potassium lithium neptunium sulfide K3LiNp2S6 in C2/m, #12 by r²SCAN+rVV10 -> volume 25.4 Å³ per atom